First-principles data

YBi12O20 (I23) by r2SCAN, with independent particles → imaginary refractive index k of the film at 365 nm 0.34, film refractive index at 365 nm 2.93
Ti5N4 (C2/m) by r2SCAN meta-GGA → E_f -1.80 eV/atom
Li2SrMg2 (R-3m) by r2SCAN meta-GGA → net transport spin polarization along the majority-spin direction 0.00 %, minimum directional plasma frequency 3.50 eV, largest principal plasma frequency 4.86 eV, resistivity × mean free path (ρλ) 16.5 10⁻¹⁶ Ω m², ρλ along the best axis 14.0 10⁻¹⁶ Ω m², product of bulk resistivity and mean free path along the least favourable axis 25.5 10⁻¹⁶ Ω m²
Ni8Ru (I4/mmm) by r2SCAN+rVV10 → E_f 0.04 eV/atom
InGeSe (R-3m) by r2SCAN+rVV10, from the elastic constants → polycrystalline longitudinal sound velocity 3.39 km/s, shear-wave speed in the polycrystal 1.95 km/s, θD from the elastic constants Cij 207 K
chalcopyrite MgSnP2 (110) surface by r2SCAN+rVV10 → ionisation energy 5.68 eV
chalcopyrite AgAlSe2 (I-42d) by r2SCAN meta-GGA → magnetic moment per atom 0.00 μB/atom
FeSb3(PO4)6 (R3) by r2SCAN+U → E_f -2.16 eV/atom
Zr2CS MAX phase (P63/mmc) by r2SCAN, with independent particles → imaginary refractive index k of the film at 365 nm 1.69, film refractive index at 365 nm 2.43
Tc12Fe17 (I-43m) by r2SCAN meta-GGA → magnetic moment per atom 1.19 μB/atom
Ti4NbC4 (31-2) surface (C2/m) by r2SCAN meta-GGA → surface formation energy 1.97 J/m²
MgHg2Cd2Te5 (I-4m2) by phonons at Γ and the response to a field (r2SCAN+rVV10) → static dielectric constant used in AMSET 13.3, ħω_po 16 meV
MgZr2O5 (Cmcm), temperature: 600, mass of: Mg, mass: 137.3 by Boltzmann equation in r2SCAN, with Mg's mass set to 137.3 → κl,avg (600 K, BTE, r2SCAN, mass of one element modified) 3.45 W/(m·K), lattice thermal conductivity along the most conductive direction at 600 K (BTE, r2SCAN, atomic mass of one element changed) 3.90 W/(m·K), lattice thermal conductivity along the least conductive direction at 600 K (BTE, r2SCAN, one element's atomic mass modified) 3.15 W/(m·K), κL,max/κL,min at 600 K (r²SCAN, BTE, mass of one element modified) 1.24, isotopically pure average lattice thermal conductivity at 600 K (r2SCAN, BTE, one element's mass changed) 3.46 W/(m·K), mean relative phonon linewidth at 600 K (BTE, r2SCAN, one element's mass changed) 5.88 %
hexagonal Na3P (P63/mmc) by r2SCAN meta-GGA → magnetic moment per atom 0.00 μB/atom
MgZn2S3 (100) surface (Cmc21) by r2SCAN+rVV10 → surface formation energy 0.61 J/m²
BiCu3S4 (Pmn21) by the Boltzmann equation for a metal (r2SCAN, scaled by Ziman's formula, with PBEsol's spin-orbit correction) → Ziman resistivity ρe-ph at T = 77 K (r²SCAN plus SOC correction, if any) 43.88 μΩ-cm